HI* → H* + I* on Cl-precovered Ir(111) (7.8 Cl/nm²), simulation cell of 1.03 nm² in the surface plane / rev-vdW-DF2 (remark: this method missed its lab check on clean surfaces' barriers; the search may have missed a lower arrangement of the layer; any barrier to entering the layer is left out) / energy of the transition state relative to the gas-phase reactant: -0.14 eV